Computed values

Hf4NbRh3 (space group Pmmm) | r2SCAN | nearest-neighbour Hf–Rh distance: 2.77 Å | nearest-neighbour Hf–Nb distance: 2.83 Å